unsupported (110) nanosheet comprising 6 cationic layers of t-HfO₂ (P42/nmc), indexed with a = 3.6 Å, b = 3.6 Å, c = 5.2 Å, coverage of 1 NH₃ per 26 Å² on each surface
functional: PBEsol on r2SCAN+rVV10 geometries
remark: not checked against measurements; it may have no barrier to the lower form; only metastable
specific surface energy (mean of both faces, relative to the crystal and free NH3 at 0 K): 1.14 J m⁻²
relative energy (references: bulk monoclinic P21/c and free NH₃, 0 K): 443.9 meV per cation